Simulation summary

## Sr2CaNi3Si6 (C2/m)
r²SCAN results
average bond length from Sr to its 20 closest atoms: 3.531 Å
average bond length from Ca to its 20 closest atoms: 3.527 Å